Computed values

We ran DFT (r2SCAN) on an O atom (bonded to 3 In and 1 Zn; 2.60 Å from the defect) at an O vacancy with one H 2.8 Å away (charge -1; as H on metal; the missing O was bonded to 2 In and 1 Zn; the metals nearest to the vacant site are In at 1.8 Å, Zn at 1.9 Å, In at 2.5 Å, Zn at 2.7 Å and In at 3.6 Å) in In-Zn-O in the amorphous phase (In:Zn at. ratio 5:1) (remark: not checked against measurements; a learned potential made the glass; it may ionize in a larger cell; metals trap two of the electrons, and in HSE06 such forms are almost never as stable as charge +1; without the cell's charged background, about 0.2 eV higher per unit of positive charge; with the core hole its sign may differ) and found that its O 1s binding energy shift in the initial-state approximation, relative to the O mean in the pristine film is 0.43 eV and its ΔEB(O 1s, initial state) with respect to the same site in the defect-free cell is 0.19 eV.

When an O atom (bonded to 4 In; 3.42 Å from the defect) at an O vacancy holding one H (charge -1; as H on metal; the missing O was bonded to 3 In; nearest metals In at 1.7 Å, In at 1.9 Å, In at 2.2 Å, In at 3.3 Å and In at 3.7 Å) in glassy In2O3 is calculated with DFT (r2SCAN) (remark: not checked against measurements; a learned potential made the glass; the structure isn't a minimum in HSE06; it may ionize in a larger cell; metals trap two of the electrons, and in HSE06 such forms are almost never as stable as charge +1; without the cell's charged background, about 0.2 eV higher per unit of positive charge; with the core hole its sign may differ), the O 1s binding energy shift in the initial-state approximation, relative to the O mean in the pristine film is 0.47 eV and the ΔEB(O 1s, initial state) with respect to the same site in the defect-free cell is -0.10 eV.

When an O atom (bonded to 1 Ga and 3 Zn; 2.23 Å from the defect) at an O vacancy (charge +2; the missing O was bonded to 1 In and 3 Zn; nearest metals Zn at 1.9 Å, Zn at 2.1 Å, In at 2.5 Å, Zn at 2.6 Å and Zn at 3.1 Å) in a-InGaZnO (In:Ga:Zn = 2:1:3) is calculated with DFT (r2SCAN) (remark: not checked against measurements; a learned potential made the glass; without the cell's charged background, about 0.2 eV higher per unit of positive charge; with the core hole its sign may differ), the O 1s binding energy shift in the initial-state approximation, relative to the O mean in the pristine film is 0.28 eV and the ΔEB(O 1s, initial state) with respect to the same site in the defect-free cell is 0.23 eV.

When an O atom (bonded to 1 In and 2 Ga; 2.20 Å from the defect) at interstitial H (charge +1; as a hydroxyl; nearest metals In at 2.6 Å, In at 2.6 Å, In at 2.8 Å, Ga at 2.8 Å and Ga at 3.0 Å) in In-Ga-O in the amorphous phase (In:Ga at. ratio 2:1) is calculated with DFT (r2SCAN) (remark: not checked against measurements; a learned potential made the glass; without the cell's charged background, about 0.2 eV higher per unit of positive charge; with the core hole its sign may differ), the O 1s binding energy shift in the initial-state approximation, relative to the O mean in the pristine film is -0.17 eV and the ΔEB(O 1s, initial state) with respect to the same site in the defect-free cell is 0.15 eV.

We ran DFT (r2SCAN) on an O atom (bonded to 3 In and 1 Zn; 2.88 Å from the defect) at interstitial H (charge -1; as H on metal; nearest metals Zn at 1.7 Å, In at 1.9 Å, In at 2.2 Å, In at 2.8 Å and In at 3.2 Å) in a-InGaZnO (In:Ga:Zn = 3:1:2) (remark: not checked against measurements; a learned potential made the glass; usually not the lowest form at this charge; without the cell's charged background, about 0.2 eV higher per unit of positive charge; with the core hole its sign may differ) and found that its O 1s binding energy shift in the initial-state approximation, relative to the O mean in the pristine film is -0.06 eV and its ΔEB(O 1s, initial state) with respect to the same site in the defect-free cell is 0.24 eV.

We ran DFT (r2SCAN) on an O atom (bonded to 1 In, 1 Ga and 2 Zn; 2.82 Å from the defect) (the lower in shift of 2 such) at an O vacancy with one H 3.7 Å away (charge -1; as H on metal; the missing O was bonded to 1 In, 1 Ga and 2 Zn; the metals nearest to the vacant site are Ga at 1.2 Å, Ga at 1.7 Å, Ga at 2.8 Å, Zn at 3.0 Å and In at 3.3 Å) in melt-quenched amorphous InGaZnO4 (quench rate 3 K/ps) (remark: not checked against measurements; a learned potential made the glass; it may ionize in a larger cell; metals trap two of the electrons, and in HSE06 such forms are almost never as stable as charge +1; without the cell's charged background, about 0.2 eV higher per unit of positive charge; with the core hole its sign may differ) and found that its O 1s binding energy shift in the initial-state approximation, relative to the O mean in the pristine film is -0.25 eV and its ΔEB(O 1s, initial state) with respect to the same site in the defect-free cell is -0.36 eV.

When an O atom (bonded to 2 In and 2 Ga; 2.86 Å from the defect) at an O vacancy holding one H (charge -1; as H on metal; the missing O was bonded to 1 In and 2 Ga; nearest metals Ga at 1.9 Å, In at 2.0 Å, Ga at 2.5 Å, Zn at 2.7 Å and In at 3.1 Å) in a-InGaZnO (In:Ga:Zn = 1:2:1) is calculated with DFT (r2SCAN) (remark: not checked against measurements; a learned potential made the glass; metals trap two of the electrons, and in HSE06 such forms are almost never as stable as charge +1; includes a lasting rearrangement of the glass; without the cell's charged background, about 0.2 eV higher per unit of positive charge; with the core hole its sign may differ), the O 1s binding energy shift in the initial-state approximation, relative to the O mean in the pristine film is 0.11 eV and the ΔEB(O 1s, initial state) with respect to the same site in the defect-free cell is -0.18 eV.

When an O atom (bonded to 1 In, 1 Ga and 2 Zn; 2.54 Å from the defect) at interstitial H (charge +1; as a hydroxyl; nearest metals Ga at 2.4 Å, In at 2.6 Å, In at 2.7 Å, Zn at 2.8 Å and In at 3.0 Å) in a-InGaZnO (In:Ga:Zn = 3:1:1) is calculated with DFT (r2SCAN) (remark: not checked against measurements; a learned potential made the glass; without the cell's charged background, about 0.2 eV higher per unit of positive charge; with the core hole its sign may differ), the O 1s binding energy shift in the initial-state approximation, relative to the O mean in the pristine film is 0.26 eV and the ΔEB(O 1s, initial state) with respect to the same site in the defect-free cell is 0.05 eV.

We ran DFT (r2SCAN) on an O atom (bonded to 4 In; 2.60 Å from the defect) at interstitial H (charge +1; as a hydroxyl; nearest metals Zn at 2.3 Å, In at 2.6 Å, In at 2.7 Å, In at 2.7 Å and In at 2.8 Å) in In-Zn-O in the amorphous phase (In:Zn at. ratio 2:1) (remark: not checked against measurements; a learned potential made the glass; the structure isn't a minimum in HSE06; without the cell's charged background, about 0.2 eV higher per unit of positive charge; with the core hole its sign may differ) and found that its O 1s binding energy shift in the initial-state approximation, relative to the O mean in the pristine film is -0.19 eV and its ΔEB(O 1s, initial state) with respect to the same site in the defect-free cell is 0.05 eV.

We ran DFT (r2SCAN) on an O atom (bonded to 3 In and 1 Zn; 3.14 Å from the defect) at an O vacancy (charge +2; the missing O was bonded to 4 In; nearest metals In at 2.2 Å, In at 2.4 Å, In at 2.6 Å, Ga at 2.7 Å and In at 2.8 Å) in a-InGaZnO (In:Ga:Zn = 2:3:1) (remark: not checked against measurements; a learned potential made the glass; without the cell's charged background, about 0.2 eV higher per unit of positive charge; with the core hole its sign may differ) and found that its O 1s binding energy shift in the initial-state approximation, relative to the O mean in the pristine film is 0.23 eV and its ΔEB(O 1s, initial state) with respect to the same site in the defect-free cell is 0.16 eV.

We ran DFT (r2SCAN) on an O atom (neighbours Zn at 1.88 Å (which has 4 O), In at 2.05 Å (5 O), In at 2.09 Å (6 O); 3.1 Å from the defect) at interstitial H (charge -1; as H on metal; nearest metals In at 1.8 Å, In at 2.0 Å, Zn at 2.5 Å, Zn at 2.7 Å and In at 2.9 Å) in a-InGaZnO (In:Ga:Zn = 5:1:3) (remark: not checked against measurements; a learned potential made the glass; usually not the lowest form at this charge; without the cell's charged background, about 0.2 eV higher per unit of positive charge; with the core hole its sign may differ) and found that its O 1s binding energy shift in the initial-state approximation, relative to the O mean in the pristine film is -0.38 eV and its ΔEB(O 1s, initial state) with respect to the same site in the defect-free cell is -0.62 eV.

When an O atom (bonded to 3 Ga; 3.82 Å from the defect) at an O vacancy holding one H (charge +1; as H on metal; the missing O was bonded to 2 Ga and 1 Zn; nearest metals Ga at 1.8 Å, Ga at 2.2 Å, Zn at 2.4 Å, Ga at 2.9 Å and Ga at 3.1 Å) in amorphous Ga-Zn oxide (Ga:Zn = 5:1) is calculated with DFT (r2SCAN) (remark: not checked against measurements; a learned potential made the glass; without the cell's charged background, about 0.2 eV higher per unit of positive charge; with the core hole its sign may differ), the O 1s binding energy shift in the initial-state approximation, relative to the O mean in the pristine film is -0.05 eV and the ΔEB(O 1s, initial state) with respect to the same site in the defect-free cell is -0.03 eV.

We ran DFT (r2SCAN) on an O atom (bonded to 4 Zn; 3.16 Å from the defect) at an O vacancy holding one H (charge -1; as H on metal; the missing O was bonded to 4 Zn; nearest metals Zn at 1.8 Å, Zn at 1.8 Å, Zn at 2.0 Å, Zn at 2.2 Å and Ga at 3.1 Å) in Ga-Zn-O in the amorphous phase (Ga:Zn at. ratio 1:2) (remark: not checked against measurements; a learned potential made the glass; it may ionize in a larger cell; metals trap two of the electrons, and in HSE06 such forms are almost never as stable as charge +1; without the cell's charged background, about 0.2 eV higher per unit of positive charge; with the core hole its sign may differ) and found that its O 1s binding energy shift in the initial-state approximation, relative to the O mean in the pristine film is 0.15 eV and its ΔEB(O 1s, initial state) with respect to the same site in the defect-free cell is -0.01 eV.

When an O atom (neighbours Ga at 1.82 Å (which has 4 O), Ga at 1.88 Å (5 O), Ga at 1.93 Å (4 O); 2.4 Å from the defect) at an O vacancy holding one H (charge -1; as H on metal; the missing O was bonded to 3 Ga; nearest metals Ga at 1.4 Å, Ga at 1.5 Å, Ga at 2.6 Å, Ga at 2.8 Å and Ga at 3.4 Å) in glassy Ga2O3 is calculated with DFT (r2SCAN) (remark: not checked against measurements; a learned potential made the glass; the structure isn't a minimum in HSE06; metals trap two of the electrons; without the cell's charged background, about 0.2 eV higher per unit of positive charge; with the core hole its sign may differ), the O 1s binding energy shift in the initial-state approximation, relative to the O mean in the pristine film is -0.07 eV and the ΔEB(O 1s, initial state) with respect to the same site in the defect-free cell is -0.93 eV.

When an O atom (bonded to 3 Ga; 3.29 Å from the defect) at an O vacancy holding two H (charge +2; as one H on metal and a hydroxyl; the missing O was bonded to 2 Ga and 2 Zn; nearest metals Ga at 1.9 Å, Zn at 1.9 Å, Ga at 2.4 Å, Zn at 2.5 Å and Zn at 3.3 Å) in Ga-Zn-O in the amorphous phase (Ga:Zn at. ratio 2:1) is calculated with DFT (r2SCAN) (remark: not checked against measurements; a learned potential made the glass; without the cell's charged background, about 0.2 eV higher per unit of positive charge; with the core hole its sign may differ), the O 1s binding energy shift in the initial-state approximation, relative to the O mean in the pristine film is 0.80 eV and the ΔEB(O 1s, initial state) with respect to the same site in the defect-free cell is -0.05 eV.

When an O atom (bonded to 1 Ga and 2 Zn; to 1 In, 1 Ga and 2 Zn without the defect; 2.99 Å from the defect) at an O vacancy holding one H (charge +1; as H on metal; the missing O was bonded to 3 In and 1 Zn; nearest metals In at 1.8 Å, Zn at 2.0 Å, In at 2.2 Å, Ga at 3.5 Å and Zn at 3.7 Å) in a-InGaZnO (In:Ga:Zn = 2:1:2) is calculated with DFT (r2SCAN) (remark: not checked against measurements; a learned potential made the glass; includes a lasting rearrangement of the glass; without the cell's charged background, about 0.2 eV higher per unit of positive charge; with the core hole its sign may differ), the O 1s binding energy shift in the initial-state approximation, relative to the O mean in the pristine film is 0.09 eV and the ΔEB(O 1s, initial state) with respect to the same site in the defect-free cell is -0.34 eV.

We ran DFT (r2SCAN) on an O atom (bonded to 4 Zn; 2.92 Å from the defect) at an O vacancy holding two H (charge +2; as one H on metal and a hydroxyl; the missing O was bonded to 4 Zn; nearest metals Zn at 1.9 Å, Zn at 1.9 Å, Zn at 2.3 Å, Zn at 2.9 Å and Zn at 3.1 Å) in Ga-Zn-O in the amorphous phase (Ga:Zn at. ratio 1:5) (remark: not checked against measurements; a learned potential made the glass; without the cell's charged background, about 0.2 eV higher per unit of positive charge; with the core hole its sign may differ) and found that its O 1s binding energy shift in the initial-state approximation, relative to the O mean in the pristine film is 0.18 eV and its ΔEB(O 1s, initial state) with respect to the same site in the defect-free cell is 0.15 eV.

When an O atom (bonded to 1 In and 2 Ga; 3.33 Å from the defect) at interstitial H (charge +1; as a hydroxyl; nearest metals Zn at 2.5 Å, Ga at 2.6 Å, In at 2.6 Å, Ga at 2.8 Å and Ga at 2.8 Å) in a-InGaZnO (In:Ga:Zn = 1:4:1) is calculated with DFT (r2SCAN) (remark: not checked against measurements; a learned potential made the glass; includes a lasting rearrangement of the glass; without the cell's charged background, about 0.2 eV higher per unit of positive charge; with the core hole its sign may differ), the O 1s binding energy shift in the initial-state approximation, relative to the O mean in the pristine film is -0.27 eV and the ΔEB(O 1s, initial state) with respect to the same site in the defect-free cell is -0.09 eV.

We ran DFT (r2SCAN) on an O atom (bonded to 4 In; 2.98 Å from the defect) at an O vacancy (charge 0; the missing O was bonded to 3 In; nearest metals In at 1.6 Å, In at 1.8 Å, In at 2.3 Å, Ga at 3.6 Å and In at 3.8 Å) in In-Ga-O in the amorphous phase (In:Ga at. ratio 3:1) (remark: not checked against measurements; a learned potential made the glass; with the core hole its sign may differ) and found that its O 1s binding energy shift in the initial-state approximation, relative to the O mean in the pristine film is 0.34 eV and its ΔEB(O 1s, initial state) with respect to the same site in the defect-free cell is -0.03 eV.

When an O atom (bonded to 2 In and 2 Ga; 3.28 Å from the defect) at an O vacancy (charge 0; the missing O was bonded to 1 In and 2 Zn; nearest metals Zn at 1.8 Å, In at 1.8 Å, Zn at 1.8 Å, In at 3.4 Å and In at 3.4 Å) in a-InGaZnO (In:Ga:Zn = 1:3:2) is calculated with DFT (r2SCAN) (remark: not checked against measurements; a learned potential made the glass; with the core hole its sign may differ), the O 1s binding energy shift in the initial-state approximation, relative to the O mean in the pristine film is 0.45 eV and the ΔEB(O 1s, initial state) with respect to the same site in the defect-free cell is -0.12 eV.

When an O atom (bonded to 4 Zn; 2.96 Å from the defect) at an O vacancy holding one H (charge +1; as H on metal; the missing O was bonded to 2 In and 1 Zn; nearest metals Zn at 2.0 Å, In at 2.1 Å, In at 2.5 Å, Zn at 2.8 Å and Zn at 3.2 Å) in In-Zn-O in the amorphous phase (In:Zn at. ratio 1:5) is calculated with DFT (r2SCAN) (remark: not checked against measurements; a learned potential made the glass; without the cell's charged background, about 0.2 eV higher per unit of positive charge; with the core hole its sign may differ), the O 1s binding energy shift in the initial-state approximation, relative to the O mean in the pristine film is -0.30 eV and the ΔEB(O 1s, initial state) with respect to the same site in the defect-free cell is 0.02 eV.

We ran DFT (r2SCAN) on an O atom (neighbours Ga at 1.83 Å (which has 4 O), Zn at 1.92 Å (3 O), Zn at 1.92 Å (4 O); 2.86 Å from the defect) at an O vacancy (charge 0; the missing O was bonded to 1 Ga and 2 Zn; nearest metals Ga at 1.5 Å, Zn at 1.6 Å, Zn at 1.7 Å, Zn at 3.5 Å and Zn at 3.6 Å) in amorphous Ga-Zn oxide (Ga:Zn = 1:1) (remark: not checked against measurements; a learned potential made the glass; with the core hole its sign may differ) and found that its O 1s binding energy shift in the initial-state approximation, relative to the O mean in the pristine film is -0.18 eV and its ΔEB(O 1s, initial state) with respect to the same site in the defect-free cell is 0.21 eV.

We ran DFT (r2SCAN) on an O atom (bonded to 2 In and 2 Ga; 3.94 Å from the defect) at an O vacancy with one H 2.1 Å away (charge -1; as H on metal; the missing O was bonded to 1 Ga and 3 Zn; the metals nearest to the vacant site are Ga at 1.5 Å, Zn at 1.7 Å, Zn at 1.8 Å, Zn at 2.0 Å and Zn at 3.3 Å) in a-InGaZnO (In:Ga:Zn = 1:1:2) (remark: not checked against measurements; a learned potential made the glass; it may ionize in a larger cell; metals trap two of the electrons, and in HSE06 such forms are almost never as stable as charge +1; without the cell's charged background, about 0.2 eV higher per unit of positive charge; with the core hole its sign may differ) and found that its O 1s binding energy shift in the initial-state approximation, relative to the O mean in the pristine film is 0.57 eV and its ΔEB(O 1s, initial state) with respect to the same site in the defect-free cell is 0.01 eV.

We ran DFT (r2SCAN) on an O atom (bonded to 2 In and 2 Zn; 2.93 Å from the defect) at an O vacancy (charge +2; the missing O was bonded to 3 In and 1 Zn; nearest metals Zn at 2.4 Å, In at 2.4 Å, In at 2.5 Å, In at 2.7 Å and In at 2.9 Å) in a-InGaZnO (In:Ga:Zn = 1:3:6) (remark: not checked against measurements; a learned potential made the glass; includes a lasting rearrangement of the glass; without the cell's charged background, about 0.2 eV higher per unit of positive charge; with the core hole its sign may differ) and found that its O 1s binding energy shift in the initial-state approximation, relative to the O mean in the pristine film is 0.66 eV and its ΔEB(O 1s, initial state) with respect to the same site in the defect-free cell is 0.23 eV.

We ran DFT (r2SCAN) on an O atom (bonded to 3 Ga; 2.89 Å from the defect) at an O vacancy holding two H (charge +2; as one H on metal and a hydroxyl; the missing O was bonded to 1 In and 2 Ga; nearest metals Ga at 1.8 Å, Ga at 1.9 Å, In at 2.3 Å, Ga at 3.1 Å and Ga at 3.3 Å) in amorphous In-Ga oxide (In:Ga = 1:5) (remark: not checked against measurements; a learned potential made the glass; without the cell's charged background, about 0.2 eV higher per unit of positive charge; with the core hole its sign may differ) and found that its O 1s binding energy shift in the initial-state approximation, relative to the O mean in the pristine film is 0.24 eV and its ΔEB(O 1s, initial state) with respect to the same site in the defect-free cell is 0.17 eV.

When an O atom (bonded to 3 Ga; 2.87 Å from the defect) at interstitial H (charge -1; as a hydroxyl; nearest metals Ga at 2.5 Å, In at 2.5 Å, In at 2.7 Å, In at 2.7 Å and In at 2.8 Å) in In-Ga-O in the amorphous phase (In:Ga at. ratio 1:1) is calculated with DFT (r2SCAN) (remark: not checked against measurements; a learned potential made the glass; it may ionize in a larger cell; metals trap two of the electrons, and in HSE06 such forms are almost never as stable as charge +1; includes a lasting rearrangement of the glass; without the cell's charged background, about 0.2 eV higher per unit of positive charge; with the core hole its sign may differ), the O 1s binding energy shift in the initial-state approximation, relative to the O mean in the pristine film is 0.33 eV and the ΔEB(O 1s, initial state) with respect to the same site in the defect-free cell is 0.21 eV.

When an O atom (bonded to 3 Ga; 2.91 Å from the defect) at an O vacancy (charge +2; the missing O was bonded to 3 Ga; nearest metals Ga at 1.9 Å, Ga at 2.2 Å, Ga at 2.6 Å, In at 2.8 Å and Ga at 3.1 Å) in In-Ga-O in the amorphous phase (In:Ga at. ratio 1:2) is calculated with DFT (r2SCAN) (remark: not checked against measurements; a learned potential made the glass; includes a lasting rearrangement of the glass; without the cell's charged background, about 0.2 eV higher per unit of positive charge; with the core hole its sign may differ), the O 1s binding energy shift in the initial-state approximation, relative to the O mean in the pristine film is -0.17 eV and the ΔEB(O 1s, initial state) with respect to the same site in the defect-free cell is 0.07 eV.

When an O atom (of a hydroxyl; neighbours In at 2.32 Å (which has 6 O), In at 2.34 Å (5 O), In at 2.35 Å (6 O); H at 0.989 Å; 0.99 Å from the defect) at interstitial H (charge +1; as a hydroxyl; nearest metals In at 2.7 Å, Zn at 2.9 Å, In at 3.0 Å, Zn at 3.0 Å and In at 3.0 Å) in a-InGaZnO (In:Ga:Zn = 2:2:1) is calculated with DFT (r2SCAN) (remark: not checked against measurements; a learned potential made the glass; includes a lasting rearrangement of the glass; without the cell's charged background, about 0.2 eV higher per unit of positive charge; with the core hole its sign may differ), the O 1s binding energy shift in the initial-state approximation, relative to the O mean in the pristine film is -0.07 eV and the ΔEB(O 1s, initial state) with respect to the same site in the defect-free cell is 0.40 eV.

When an O atom (bonded to 4 Zn; 3.36 Å from the defect) at an O vacancy (charge +2; the missing O was bonded to 2 In and 2 Zn; nearest metals Zn at 2.4 Å, In at 2.5 Å, Zn at 2.7 Å, In at 2.8 Å and Zn at 2.9 Å) in In-Zn-O in the amorphous phase (In:Zn at. ratio 1:1) is calculated with DFT (r2SCAN) (remark: not checked against measurements; a learned potential made the glass; without the cell's charged background, about 0.2 eV higher per unit of positive charge; with the core hole its sign may differ), the O 1s binding energy shift in the initial-state approximation, relative to the O mean in the pristine film is 0.30 eV and the ΔEB(O 1s, initial state) with respect to the same site in the defect-free cell is 0.37 eV.

We ran DFT (r2SCAN) on an O atom (bonded to 1 In and 3 Zn; 3.15 Å from the defect) at an O vacancy (charge 0; the missing O was bonded to 5 Zn; nearest metals Zn at 1.7 Å, Zn at 1.8 Å, Zn at 2.0 Å, Zn at 2.1 Å and Zn at 2.5 Å) in amorphous In-Zn oxide (In:Zn = 1:2) (remark: not checked against measurements; a learned potential made the glass; it may ionize in a larger cell; with the core hole its sign may differ) and found that its O 1s binding energy shift in the initial-state approximation, relative to the O mean in the pristine film is 0.26 eV and its ΔEB(O 1s, initial state) with respect to the same site in the defect-free cell is -0.03 eV.